Simulation summary

formula  space group  theory  remark  highest optical phonon frequency at Γ [cm-1]
Ge2SSe2Te  Cm  r2SCAN+D3(BJ)  without LO-TO splitting  396